DFT results

Within B3LYP-D4/C-PCM with no outer waters, the [Sc(C₆H₄O₂)₂(H₂O)₂]⁻ anion in water (distorted octahedral, singlet, ligand bound by 4 phenolic O; ligand, in any protonation state: catecholate) is found to have a shortest bond length from Sc to the ligand's phenolic O of 2.055 Å, a longest bond length from Sc to the ligand's phenolic O of 2.092 Å and a Sc–OH₂ distance of 2.261 angstrom.